Calculated properties

We ran transition-state theory on optB88-vdW//r2SCAN+rVV10 (no better than guessing on published processes) on the initial uptake of Si2Cl6 after the inhibitor (dimethylamino)trimethylsilane (100 Pa; a layer with a one-molecule gap in each cell wherever it stays) on W(110) (bare) against a-Si3N4 terminated by NH2 at 4.3 per nm² and NH at 4.3 per nm² (precursor pressure of 10 Pa) (remark: r2SCAN+rVV10 missed its lab check on sticking probabilities; first steps on ideal surfaces, not a film's selectivity; one patch of a glass that a learned potential made; the slab has a lower form; this approach missed its lab check on selectivity; uptake on W(110) may be too high) and found that its log10 of the uptake rate on W(110) over that on Si3N4 (250 °C) is 0.9, its log10 of the uptake rate on W(110) over that on Si3N4 (400 °C) is 2.1 and its log10 of the uptake rate on W(110) over that on Si3N4 (550 °C) is 1.0.